Within DFT (r2SCAN), Cu2ZrSe2S (C2/m, monoclinic) is found to have an electron effective mass m* of 0.78 m_e.